DFT results

| formula | space group | system | method | remark | result |
|---|---|---|---|---|---|
| gaseous HfF(OH)3⁺ | - | doublet, cation of: fluorotrihydroxohafnium | ωB97X-D3(BJ) | - | lowest Hirshfeld spin on a single OH ligand 0.00; highest Hirshfeld fragment spin population among the hydroxido ligands 0.50 |
| electron-attachment-induced cleavage of vapor-phase WOF$_{4}$ into neutral WOF$_{3}$ and the atomic fluorine anion | - | - | r2SCAN-D4//ωB97X-D3(BJ) | not checked against measurements | thermochemical reaction threshold ΔE(0 K) 2.46 eV |
| aqueous conversion of [Ce(C4H4O6)(H2O)6]²⁺ (square antiprismatic, singlet, ligand bound by 1 alcohol O and 1 carboxyl O, protonated at alcohol O and carboxyl O) to [Ce(C4H4O6)(H2O)6]²⁺ (capped square antiprismatic, singlet, ligand bound by 1 alcohol O, 1 alcohol OH and 1 carboxyl O, protonated at carboxyl O and coordinated alcohol O) | - | ligand, in any protonation state: L-tartrate | ωB97M-V/SMD//B3LYP-D4 with no outer waters | not checked against measurements | standard Gibbs energy change at 25 °C 6.9 kJ/mol |
| tetragonal polymorph of Hf$_{0.5}$Zr$_{0.5}$O$_{2}$ (P42/nmc) with 6.25% of its cation sites taken by Ga and 6.25% by Ta | - | zero pressure, one Hf$_{14}$Zr$_{14}$Ga$_{2}$Ta$_{2}$O$_{64}$ SQS | HSE06 | not checked against measurements; the tetragonal cell is distorted, and is tetragonal only on average | computed E$_{g}$ (counting any defect levels) 5.55 eV |
| TiN/a-Ta$_{2}$O$_{5}$/TiN metal–insulator–metal (MIM) stack with (001) electrode faces | - | interface ID: 1 | r2SCAN | one small model of the interface; the same calculation in HSE06 failed its lab check on electron barriers | hole injection barrier from the electrode Fermi level into the oxide valence band 3.34 eV |
| wurtzite-type ZnO containing La at 4.17% of cation sites and charge-balancing cation vacancies at 2.08% of cation sites | - | zero pressure, one Zn$_{45}$La$_{2}$O$_{48}$ SQS | LDA | not checked against measurements | k_t² 9.8 % |
| O vacancy near the SiO$_{2}$/Si$_{0.75}$Ge$_{0.25}$(001) interface, Si$_{0.75}$Ge$_{0.25}$ coherently strained to Si | - | site in the amorphous SiO$_{2}$ film, 0.7 Å off interface 2, CN = 2 (Si) | TASK | one site in one model; shallow levels aren't counted | stable charge state across the Si$_{0.75}$Ge$_{0.25}$ band gap 0.00 e |
| outdiffusion of atomic carbon at the aluminum/cobalt-terminated CoAl(110) surface | - | carbon at 1.5 atoms per nm², moving from its lowest energy minimum at depths of 2.15 to 4.3 Å to its lowest at depths up to 2.15 Å | r2SCAN+rVV10 on rescaled rev-vdW-DF2 geometries | not checked against measurements; the slab may have a lower magnetic state; a whole plane shifted sideways, so it may depend on the slab's size | overall classical barrier height (ZPE excluded) 0.75 eV |
| the reaction Ru(C6H6)(chd)* → Ru(chd)* + C6H6* on Ru(10-15) | - | chd: 1,3-cyclohexadiene | harmonic transition-state theory on RPBE//rev-vdW-DF2 | no saddle, as the path falls straight to the products | log10 k$_{fwd}$ (s⁻¹) at 200 °C 13.0; log10 k$_{fwd}$ (s⁻¹) at 300 °C 13.1; log10 k$_{fwd}$ (s⁻¹) at 400 °C 13.1; log10 k$_{b}$ (s⁻¹ per site, unit coverages) at 300 °C -6.1; log10 of the fraction of gas-phase collisions with the surface that lead to reaction at 300 °C 0.0 |
| amorphous Ga-Zn oxide (Ga:Zn = 1:5) | - | O atom (bonded to 4 Zn; 2.98 Å from the defect) at an O vacancy (charge +2; the missing O was bonded to 4 Zn; nearest metals Zn at 2.1 Å, Zn at 2.3 Å, Zn at 2.3 Å, Zn at 2.4 Å and Zn at 2.9 Å) | LAK on r2SCAN geometries | such values missed their lab check; a learned potential made the glass | NQCC C_Q for ¹⁷O -1.58 MHz |
| SiClF$_{2}$_ads → SiF$_{2}$_ads + Cl_ads on silicon-terminated tetragonal MoSi$_{2}$(112) | - | - | rev-vdW-DF2 | the saddle has no imaginary mode on a rigid slab | Si-Cl bond length in the transition state (breaking bond) 2.44 Å; total net Bader charge of the adsorbed species in the TS geometry -0.57 e; ΔZPE‡ (forward) -0.02 eV |
| electron-attachment-induced cleavage of vapor-phase WF(OH) into neutral W(OH) and the atomic fluorine anion | - | - | CCSD(T)//ωB97X-D3(BJ) | not checked against measurements; a ground state's spin is unsure | thermochemical reaction threshold ΔE(0 K) 2.94 eV |
| the gas-phase reaction SbI3 → SbI2 + I | - | - | a collision-limit estimate on PBE0-D3(BJ) | not checked against measurements | upper limit of log10 k∞ (k∞ in s⁻¹) at 200 °C -5.4; upper limit of log10 k∞ (k∞ in s⁻¹) at 300 °C -1.5; upper limit of log10 k∞ (k∞ in s⁻¹) at 400 °C 1.3 |
| an O vacancy holding one H in amorphous Ga-Zn oxide (Ga:Zn = 1:2) | - | mean over sites | r2SCAN | a learned potential made the glass; not checked against measurements | smallest single-jump barrier for metal-bonded H to form a hydroxyl group, charge state +1 1.27 eV; min. hopping barrier (single hop), H moving among metals, charge state +1 1.78 eV |
| the gas-phase dissociation IrOCl2 → IrCl2 + O | - | - | CCSD(T)//ωB97X-D3(BJ) | not checked against measurements; some of this molecule's thresholds have a large triples correction | D_0 4.30 eV |
| SiO2 on the polar faces of 4H-SiC (model 3) | - | C atom (bonded to 3 Si at 1.78 to 1.79 Å; 0.0 Å from the defect's centre; 0.8 Å into the 4H-SiC from the interface at the C face (000-1) of 4H-SiC) at a C dangling bond (backed by three Si) (charge -1; 0.8 Å into the 4H-SiC from the interface at the C face (000-1) of 4H-SiC) in a stack | HSE06 | one small model of the interface | q$_{IAO}$(C) in the ground state -1.20 e |
| 3C-SiC | - | Mn on C's site, charge +1, 2 unpaired electrons, Mn relaxed off the site, like an interstitial beside a vacancy | PBEsol (partly with r2SCAN force constants) + T-matrix | not checked against measurements; the defect's scattering is probably a little low; a weak resonance can come from the cell's size; leaves out scattering by the defect's spin or reorientation; from a small supercell, whose images affect the defect strongly | resonance frequency for phonon scattering 3.5 THz |
| reaction Al(Me-amd)* → Al* + Me-amd* on Rh(111) | - | Me-amd: N,N'-dimethylacetamidinate | harmonic transition-state theory on rev-vdW-DF2 | this method missed its lab check on barriers | log10 k$_{fwd}$ (s⁻¹) at 200 °C 2.6; log10 k$_{fwd}$ (s⁻¹) at 300 °C 3.9; log10 k$_{fwd}$ (s⁻¹) at 400 °C 4.9; log10 k$_{b}$ (s⁻¹ per site, unit coverages) at 300 °C 10.2 |
| B1 magnesium oxide | - | N$_{\mathrm{O}}$-V$_{\mathrm{O}}$, in the lowest-lying minimum on its diffusion path | HSE06 | a rival form or path lies close; not checked against measurements | lowest principal value of the force dipole tensor at defect charge q = +1, Fermi level at the top of the valence band (positive when it dilates the crystal) 5.4 eV; elastic dipole P$_{mid}$ (intermediate eigenvalue, positive for outward expansion of the crystal), charge +1, E$_{F}$ = VBM 8.4 eV; maximum principal elastic dipole, charge +1, E$_{F}$ − E$_{VBM}$ = 0 (positive for expansion) 9.1 eV |
| B4 zinc oxide | - | As$_{\mathrm{i}}$ | HSE06 | - | As–O nearest-neighbour bond length for charge +3 1.78 Å; As–O nearest-neighbour bond length for charge +1 1.86 Å; As–O nearest-neighbour bond length for charge 0 1.78 Å |
| reaction [NiCl2]2(g) + 4 SiH2Cl2(g) → Ni2Si(s) + 3 SiCl4(g) + 4 H2(g) | - | - | rev-vdW-DF2 | this method missed its lab check, putting depositions too far uphill | reaction energy (electronic) -6.71 eV; reaction free energy ΔG(T = 200 °C, p$_{i}$ = 1 bar for each gas) -7.03 eV; reaction free energy ΔG(T = 300 °C, p$_{i}$ = 1 bar for each gas) -7.06 eV; reaction free energy ΔG(T = 400 °C, p$_{i}$ = 1 bar for each gas) -7.11 eV |
| Al$_{3}$Y | No. 194 | vacancy-mediated Al self-diffusion jump, jump vector (0.57, 0.57, 0) in fractional coordinates, jump length 3.56 Å | r2SCAN | not checked against measurements | forward hop barrier 2.13 eV |
| surface reaction CH₂CNHC_ads → CH₂CNC_ads + H_ads on single-crystal Co(0001) | - | - | rev-vdW-DF2 | this method missed its lab check | activation barrier relative to the adsorbed reactant 1.17 eV |
| aqueous SiF$_{3}$-OSi(NH$_{2}$)$_{3}$ + HF reaction (Si–O cleavage, silicon oxynitride cluster model) | - | 3 additional explicit water molecules, 1 M etchant, associative mechanism | ωB97M-V/SMD//B3LYP-D4 | this method missed its lab check; no saddle was found, so a constrained structure stands in for it; in ωB97M-V/SMD it lies below a neighboring minimum, so is no barrier from that side | relative Gibbs energy of TS1 (Si-O formation, 25 °C, separated reactants taken as zero) 10.1 kJ/mol |